First-principles data

Compound & Symmetry & Case & Theory & Result \\
\hline
ThCo2Ni3 & No. 191 & - & r²SCAN & magnetic moment per atom 0.6 μB per atom \\
Ba3Pd4Bi4 & No. 71 & - & r²SCAN+rVV10 & elongation of the equilibrium crystal habit 1.12; equilibrium morphology flatness 1; surface area fraction of the dominant form on the equilibrium crystal shape 29 %; area-weighted mean surface energy from the Wulff construction 0.763 J/m²; formation energy at a particle size of 5 nm -0.595 eV atom⁻¹; Wulff shape sphericity Ψ 0.95 \\
Sm3Au3Sb4 & I-43d & (111) surface & r²SCAN+rVV10 & surface energy γ 1.2 J/m² \\
HoCuAl & P-62m & (10-10) surface & r²SCAN & surface energy γ 1.6 J/m² \\
In6WO12 & No. 148 & fluorine interstitial (F_i) & the study of a defect in HSE06 (with r²SCAN's lattice and size correction) & donor level below the CBM (HSE06) 1.87 eV; HSE06 defect acceptor level above the VBM 1.89 eV; HSE06 depth of the defect's deepest level from the nearer band edge 1.87 eV \\
(112)-oriented TaNb2B4 surface & No. 71 & - & r²SCAN & surface energy γ 2.8 J/m² \\
Pt2Cu5Ge & No. 55 & neutral vacancy on the copper sublattice (VCu), Cu-rich chemical potentials & r²SCAN & formation energy E_f 0.6 eV \\
HgSb2 & No. 164 & - & r²SCAN+rVV10 & volume 29 Å3/atom \\
GaRuO4 & No. 13 & - & r²SCAN & E_form -1.4 eV atom⁻¹ \\
(101)-oriented Ti6AlC4 surface & No. 51 & - & r²SCAN & surface energy γ 2.5 J/m² \\
Ga4GeSb2Te & No. 82 & - & the study of doping limits (r²SCAN+rVV10, against HSE06's band edges) & p-type doping limit relative to the valence band maximum -0.02 eV; n-type doping limit below the CBM 0.633 eV \\
hexagonal Cs2NaGaF6 & - & - & r²SCAN+rVV10 & volume 16 Å3/atom \\
Ca2Pt9Ge3 & No. 15 & - & r²SCAN & density 14.62 g/cm³; energy relative to competing phases 23 meV atom⁻¹; E_coh 5.46 eV atom⁻¹; total DOS at the Fermi energy 0.29 per eV per atom \\
(103)-oriented CdGa2GeN4 surface & No. 121 & - & r²SCAN & surface energy γ 2.0 J/m² \\
Hf3TiN4 & R-3m & - & r²SCAN & volume 11 Å3/atom \\
Cs2Zn3SnP4 & No. 72 & - & the study of doping limits (r²SCAN, against HSE06's band edges) & p-type doping limit relative to the valence band maximum 0.21 eV; n-type doping limit below the CBM 0.15 eV \\